Compound & Space group & Theory & Density [g/cm³] & Cohesive energy [eV/atom] & States at Fermi level [per eV per atom] \\
\hline
YPd2Ge2 & I4/mmm & r²SCAN & 8.16 & 4.85 & 0.47 \\